With LAK with a full core hole on r²SCAN geometries, we obtain for an O atom (of a hydroxyl; neighbours In at 2.19 Å (which has 6 O), In at 2.20 Å (6 O); H at 0.965 Å; 0.97 Å from the defect) at interstitial H (charge +1; as a hydroxyl; nearest metals In at 2.7 Å, In at 2.7 Å, Ga at 2.9 Å, In at 3.6 Å and Ga at 4.0 Å) in low-density a-InGaZnO$_4$ model with ρ = 5.53 g·cm⁻³ (1 eV broadening, energy scale calibrated to ZnO's measured peak) (remark: not checked against measurements; a learned potential made the glass) a peak cross-section of the O K-edge absorption (1st of 4 peaks) of 1.39 Mb, a peak cross-section of the O K-edge absorption (2nd of 4 peaks) of 0.61 Mb, a peak cross-section of the O K-edge absorption (3rd of 4 peaks) of 0.70 Mb and a peak cross-section of the O K-edge absorption (4th of 4 peaks) of 0.46 Mb.
With r²SCAN with a full core hole, we obtain for an O atom (neighbours Zn at 1.93 Å (which has 4 O), Zn at 1.95 Å (4 O), Zn at 2.02 Å (4 O), Zn at 2.07 Å (4 O)) in amorphous In-Ga-Zn-O (In:Ga:Zn = 1:1:4) (defect-free, quenched sample 2, rearranged to a lower form, 1 eV broadening, energy scale calibrated to ZnO's measured peak) (remark: not checked against measurements; a learned potential made the glass) a peak cross-section of the O K-edge absorption (1st of 3 peaks) of 1.21 Mb, a peak cross-section of the O K-edge absorption (2nd of 3 peaks) of 1.00 Mb and a peak cross-section of the O K-edge absorption (3rd of 3 peaks) of 0.52 Mb.
With r²SCAN with half a core hole, we obtain for an O atom (neighbours In at 2.04 Å (which has 5 O), In at 2.08 Å (5 O), In at 2.11 Å (5 O)) in amorphous In-Ga-Zn-O (In:Ga:Zn = 4:1:1) (defect-free, quenched sample 2, 1 eV broadening, energy scale calibrated to ZnO's measured peak) (remark: not checked against measurements; a learned potential made the glass) a peak cross-section of the O K-edge absorption (1st of 4 peaks) of 0.83 Mb, a peak cross-section of the O K-edge absorption (2nd of 4 peaks) of 1.10 Mb, a peak cross-section of the O K-edge absorption (3rd of 4 peaks) of 0.59 Mb and a peak cross-section of the O K-edge absorption (4th of 4 peaks) of 0.50 Mb.
With LAK with a full core hole on r²SCAN geometries, we obtain for an O atom (neighbours In at 2.05 Å (which has 5 O), In at 2.09 Å (5 O), In at 2.18 Å (6 O); 2.54 Å from the defect) at an O vacancy (charge 0; the missing O was bonded to 4 In; nearest metals In at 1.9 Å, In at 2.1 Å, In at 2.2 Å, In at 2.4 Å and Zn at 3.5 Å) in amorphous In-Zn oxide (In:Zn = 1:1) (1 eV broadening, energy scale calibrated to ZnO's measured peak) (remark: not checked against measurements; a learned potential made the glass; it may ionize in a larger cell) a peak cross-section of the O K-edge absorption (1st of 2 peaks) of 0.89 Mb and a peak cross-section of the O K-edge absorption (2nd of 2 peaks) of 0.80 Mb.
Calculations on an O atom (neighbours In at 2.13 Å (which has 6 O), In at 2.25 Å (5 O), In at 2.28 Å (6 O), In at 2.30 Å (6 O)) in amorphous In-Ga-Zn-O (In:Ga:Zn = 5:1:3) (defect-free, quenched sample 2, 1 eV broadening, energy scale calibrated to ZnO's measured peak) with LAK with a full core hole on r²SCAN geometries (remark: not checked against measurements; a learned potential made the glass) yield a peak cross-section of the O K-edge absorption (1st of 4 peaks) of 1.02 Mb, a peak cross-section of the O K-edge absorption (2nd of 4 peaks) of 0.79 Mb, a peak cross-section of the O K-edge absorption (3rd of 4 peaks) of 0.74 Mb and a peak cross-section of the O K-edge absorption (4th of 4 peaks) of 0.45 Mb.
With LAK with a full core hole on r²SCAN geometries, we obtain for the mean spectrum of 8 random O atoms in amorphous In-Ga-Zn-O (In:Ga:Zn = 1:3:6) (defect-free, quenched sample 1, 1 eV broadening, energy scale calibrated to ZnO's measured peak) (remark: not checked against measurements; a learned potential made the glass) a peak cross-section of the O K-edge absorption (1st of 2 peaks) of 0.88 Mb and a peak cross-section of the O K-edge absorption (2nd of 2 peaks) of 0.85 Mb.
With r²SCAN with a full core hole, we obtain for an O atom (neighbours Zn at 1.92 Å (which has 4 O), Zn at 1.97 Å (5 O), Zn at 1.98 Å (5 O), In at 2.13 Å (6 O)) in amorphous In-Ga-Zn-O (In:Ga:Zn = 3:1:1) (defect-free, quenched sample 3, rearranged to a lower form, 1 eV broadening, energy scale calibrated to ZnO's measured peak) (remark: not checked against measurements; a learned potential made the glass) a peak cross-section of the O K-edge absorption (1st of 2 peaks) of 1.37 Mb and a peak cross-section of the O K-edge absorption (2nd of 2 peaks) of 0.70 Mb.
With r²SCAN with half a core hole, we obtain for an O atom (neighbours Ga at 1.83 Å (which has 4 O), In at 2.11 Å (5 O), In at 2.14 Å (5 O)) in amorphous In-Ga-Zn-O (In:Ga:Zn = 4:2:3) (defect-free, quenched sample 2, 1 eV broadening, energy scale calibrated to ZnO's measured peak) (remark: not checked against measurements; a learned potential made the glass) a peak cross-section of the O K-edge absorption (1st of 3 peaks) of 0.64 Mb, a peak cross-section of the O K-edge absorption (2nd of 3 peaks) of 1.00 Mb and a peak cross-section of the O K-edge absorption (3rd of 3 peaks) of 1.13 Mb.
Calculations on an O atom (neighbours Zn at 1.97 Å (which has 4 O), In at 2.10 Å (6 O), In at 2.16 Å (5 O), In at 2.31 Å (5 O)) in amorphous In-Ga-Zn-O (In:Ga:Zn = 3:1:2) (defect-free, quenched sample 1, 1 eV broadening, energy scale calibrated to ZnO's measured peak) with LAK with a full core hole on r²SCAN geometries (remark: not checked against measurements; a learned potential made the glass) yield a peak cross-section of the O K-edge absorption (1st of 3 peaks) of 1.00 Mb, a peak cross-section of the O K-edge absorption (2nd of 3 peaks) of 0.68 Mb and a peak cross-section of the O K-edge absorption (3rd of 3 peaks) of 0.74 Mb.
Calculations on an O atom (neighbours In at 2.06 Å (which has 6 O), In at 2.07 Å (5 O), Zn at 2.25 Å (5 O), In at 2.27 Å (6 O)) in amorphous In-Ga-Zn-O (In:Ga:Zn = 5:1:6) (defect-free, quenched sample 1, 1 eV broadening, energy scale calibrated to ZnO's measured peak) with r²SCAN with half a core hole (remark: not checked against measurements; a learned potential made the glass) yield a peak cross-section of the O K-edge absorption (1st of 2 peaks) of 0.98 Mb and a peak cross-section of the O K-edge absorption (2nd of 2 peaks) of 1.27 Mb.